Computed values

[DD-RSH-CAM] ferroelectric orthorhombic hafnium(IV) oxide, substitutional niobium on the hafnium site (remark: less sure for a partly filled d or f shell; a charge may not be stable; this method missed its lab check): (4-/3-) thermodynamic transition level above the valence band edge = 6.30 eV, (4-/3-) thermodynamic transition level below the conduction band edge = 0.81 eV
[PBE0-D3(BJ)] gaseous In(iPrCp): electric dipole moment = 0.72 D, orbital energy of the HOMO = -6.31 eV, theoretical HOMO–LUMO gap = 5.67 eV, E_ZPVE = 439.1 kJ mol⁻¹, standard molar entropy S°_m(298 K) = 414 J/(mol K), harmonic IR peak position of the most intense band = 787 cm-1
[scalar-relativistic LDA] pair of neutral Cs atoms in vacuum, pair energy minus the sum of the isolated-atom energies, lowest state found (remark: not checked against measurements): potential energy of interaction with the atoms 0.8 Å apart = 816.0 eV, potential energy of interaction with the atoms 0.9 Å apart = 531.2 eV, potential energy of interaction with the atoms 1 Å apart = 355.4 eV, potential energy of interaction with the atoms 1.1 Å apart = 246.8 eV, potential energy of interaction with the atoms 1.2 Å apart = 176.3 eV, potential energy of interaction with the atoms 1.3 Å apart = 128.4 eV
[B2GP-PLYP-D3(BJ)//ωB97X-D3(BJ)] e + CF3CH=CHF → CF3CCHF + H+ + 2e (dissociative ionization, gas phase), parent molecule: (E)-1,3,3,3-tetrafluoropropene (remark: this method's mean absolute error is over its lab check's limit): thermodynamic threshold (T = 0 K) = 18.52 eV
[ωB97M-V//ωB97X-D3(BJ)] gaseous GeH2(NHMe), name: dihydrido(methylamido)germanium (remark: not checked against measurements): adiabatic ionisation energy = 6.59 eV
[PBEsol + Boltzmann transport with a constant mean free path] BaMgGe (P4/nmm), structure optimized with r2SCAN (remark: the same calculation in r2SCAN missed its lab check; the mean Hall coefficient's sign depends on the scattering that is assumed; so anisotropic that a polycrystal's value can lie far from the mean): apparent charge-carrier density from the modulus of the mean Hall constant at 295 K = 1.13 ×10²² cm⁻³, Hall mobility μ_H at 295 K per nanometer of mean free path = 0.466 cm²/(V s)
[optB88-vdW//rev-vdW-DF2] MoCl5* → MoCl4* + Cl* on Mo(110) already carrying 3.6 × 10¹⁴ CH3/cm², surface cell area 1.12 nm² (remark: the same calculation in rev-vdW-DF2 missed its lab check on clean surfaces' barriers; the saddle has no imaginary mode on a rigid slab; the layer rearranges into a higher form than its reference, and a lower one may exist; the clean surface's value is doubtful): transition-state destabilization relative to the clean surface, both energies referenced to the gas (positive = less stable) = 0.22 eV
[HSE] zincite (zinc monoxide), substitutional phosphorus on the oxygen site, charge 0, spin 1/2, about C1 symmetry, nucleus: O with 4 Zn at 1.97 to 1.98 Å, 3.22 Å from the atom with the most spin: ¹⁷O isotropic hyperfine coupling constant = -25.0 MHz, electron–nuclear dipolar coupling constant T for ¹⁷O (A∥ = A_iso + 2T) = -9.79 MHz, e²qQ/h for ¹⁷O = -0.75 MHz, electric field gradient asymmetry parameter = 0.31, Voronoi spin population of the atom = 0.061 electrons, N_s↑ − N_s↓ in the atom's PAW sphere = 0.003 electrons
[PBEsol (partly with r²SCAN force constants) + T-matrix and Boltzmann transport] monoclinic gallium sesquioxide, substitutional titanium on the gallium site, octahedrally coordinated Ga site, q = +1, without phonon-carrier scattering, orientation-averaged (remark: the same calculation in r2SCAN missed its lab check on dopants that give free carriers; the defect's scattering is probably a little low; the change in the bonds probably reaches beyond the atoms calculated): defect concentration n_d that lowers κ_L by 10% at room temperature = 2.6e+20 per cm³
[RPBE] elemental tantalum (Ta) (Im-3m), under [111] uniaxial tensile stress (remark: past the first instability in r2SCAN): Cauchy stress at 37.5% tensile strain = 26.9 GPa, Cauchy stress at 40% tensile strain = 26.1 GPa
[r²SCAN+rVV10] (101)-oriented α-cristobalite SiO2 with a single-silanol surface concentration of 4.9 × 10¹⁴ cm⁻², surface O atom (bonded to H and Si, and to Ru of the adsorbate; level with the adsorbate-free surface's top heavy atom) beside the adsorbed product of the step O-H* + RuCp2 → O-Ru(C5H5)* + CpH, adsorbed at an areal density of 0.61/nm² (remark: the product may have lower forms): interatomic distance between bonded O and H atoms = 0.96 Å, interatomic distance between bonded O and Si atoms = 1.66 Å, surface–adsorbate O–Ru bond length = 2.30 Å
[harmonic transition-state theory on optB88-vdW//rev-vdW-DF2] the reaction Pt(CH3)* + H* → Pt* + CH4* on Si-terminated PtSi(011) (axes b < a < c) (remark: the same calculation in rev-vdW-DF2 missed its lab check on barriers; the saddle is only one stage's, and another may be higher; DFT didn't follow the whole path): log10 of the forward rate constant in s⁻¹ at 200 °C, per site at unit coverages = 3.9, log10 of the forward rate constant in s⁻¹ at 300 °C, per site at unit coverages = 5.6, log10 of the forward rate constant in s⁻¹ at 400 °C, per site at unit coverages = 6.8, log10 of the backward rate constant in site⁻¹ s⁻¹ at 300 °C and unit coverages = 8.8